r²SCAN gives Siᵢ in c-boron nitride (remark: the guest may have taken a host atom's site) a closest silicon–nitrogen distance, charge state +2 of 1.66 Å and a closest silicon–nitrogen distance, charge state 0 of 1.71 Å.

r²SCAN predicts that Si_N in orthorhombic tritantalum pentanitride (Cmcm) (8f position, CN = 4 (Ta), average neighbour distance 2.12 Å) (remark: this charge state isn't settled) has a closest silicon–nitrogen distance, charge state +1 of 1.84 Å, a Si off-site displacement, q = +1 of 2.27 Å, a closest silicon–nitrogen distance, charge state -1 of 1.83 Å and a Si off-site displacement, q = -1 of 2.26 Å.